Formula	Space group	System	Method	Remark	Result	experiment
SnGeTe2	Cm	Al substituting for Sn, 1 in 9	PET-OMAD-S (machine-learned potential)	doubtful: the cells may differ in a second way, such as a distortion that only some of them made, so their differences needn't come from the stated change	energy of substitution 0.23 eV	-
MoAl5	R-3c	neutral Al vacancy (next to 9 Al and 3 Mo), 48-atom cell, Al-rich	DFT (PBE)	-	formation energy 1.17 eV	-
sodium gold oxide NaAuO2	C2/m	-	DFT (PBE)	-	mean atomic volume 14.3 A^3/atom	-
scandium indium nitride Sc6InN7	Immm	neutral vacancy on the Sc sublattice (V(Sc)) (site 1 of 3), 28-atom cell	DFT (PBE)	-	cell spin magnetic moment 0.953 μB; maximum local spin moment 0.117 μB	-
CuSbS2 (100)	Pnma	12.0 Å film	DFT (PBEsol)	-	valence band maximum below the vacuum level 5.11 eV	CuSbS2 (Pnma): ionisation energy 4.98 eV (surface cleaned in vacuo, no thermal treatment, Sb- and S-rich surface, XPS)
calcium bromide CaBr2	-	thin film exposing the (001) face, about 11 Å thick, with Sn for the outermost Ca	DFT (PBE)	-	average nearest-neighbor distance 2.842 angstrom; height difference Δz between the highest and lowest atoms 8.677 angstrom; separation between a replacement atom and the closest atom in the rest of the thin film 2.804 angstrom	-
TiHfCN	R3m	neutral vacancy on the Hf sublattice (V(Hf)), 28-atom cell, from the pure elements	DFT (PBEsol)	doubtful: it includes the strain energy of another functional's geometry	formation energy 5.97 eV	-
InGa2Al3PN5	Cm	-	DFT (PBE)	-	mean atomic volume 13.5 A^3/atom	-
hafnium niobium carbide HfNbC2	Pmmn	-	DFT (PBE)	-	mean atomic volume 11.9 A^3/atom	-
fcc Ni	-	-	DFT (PBEsol)	-	net magnetization 0.64 μB per atom	saturation moment per atom 0.604 μB (fcc)
CdBiS2Br (100)	C2/m	19.9 Å film	r2SCAN meta-GGA	-	electron affinity χ 4.14 eV	-
ZrSi3O8 (010)	Cmmm	9.5 Å film	DFT (PBEsol)	-	electron affinity χ 4.42 eV	-
CaIn2Si2	P4mm	La substituting for Ca, 25% La	DFT-LDA	-	density of states within about 0.4 eV of the Fermi energy 0.223 states/eV per atom	-
Ga7AlSbP2As5	Pm	-	DFT (PBEsol)	-	theoretical density 4.901 g/cm^3; average nearest-neighbor distance 2.421 angstrom; a-axis lattice constant 6.939 angstrom; length of lattice vector b 4.006 angstrom; c lattice constant 13.29 angstrom; ∠(a, c) of the conventional cell 100.0 deg	-
MoFePt2 intermetallic	P4/mmm	-	DFT (PBEsol)	-	bulk modulus B0 261 GPa	-
CuGaSeTe (010)	Cc	4.2 Å film	DFT (PBE)	-	surface energy σ 0.24 J/m²	-